Crystal	Symmetry	Functional	Remark	Result
AuCl	P42/ncm	r2SCAN+rVV10	-	average volume per atom 24.3 Å3/atom
BiWAsO6	Pc	r2SCAN	-	average volume per atom 13.8 Å3/atom
BaSb2O4	C2/m	r2SCAN	-	average volume per atom 21.6 Å3/atom
nitrosyl hexafluorophosphate	R3	an optimally tuned hybrid (PBE-based)	-	calculated energy difference ΔEg between the smallest direct and fundamental band gaps using the optimally tuned (OT) hybrid 0.03 eV; tuned amount of Fock exchange in the short range 49.0 %; spread of the Wannier function used for tuning 2.32 Å²
Li5Ti3Ge2B5O20	Cmcm	r2SCAN	-	ρ 3.98 g/cc; E_compound − E_competing phases 113 meV per atom; E_coh 5.88 eV atom⁻¹
CsCuBr2	I-4m2	r2SCAN+rVV10	-	ρ 4.99 g/cc; E_compound − E_competing phases 36 meV per atom; E_coh 3.15 eV atom⁻¹
hexagonal HfRuP	-	r2SCAN	-	formation energy per atom -1.14 eV atom⁻¹
Ca2BN2(N3)	R-3m	r2SCAN	-	εs 7.5
KBaNbO4	Cmc21	r2SCAN	-	ρ 5.01 g/cc; E_compound − E_competing phases 15 meV per atom; E_coh 5.82 eV atom⁻¹
niobium oxydibromide	P-1	an independent-particle absorption spectrum (r2SCAN, shifted to HSE06's gap)	by direct transitions alone, 0.32 eV above the indirect gap	optical absorption edge taken at α = 1 μm⁻¹ 2.01 eV
Li2PdF4	P-1	r2SCAN	without LO-TO splitting	highest optical phonon frequency at Γ 535 cm⁻¹
Pb3V4O13	P3	HSE06	-	calculated Eg^dir 3.28 eV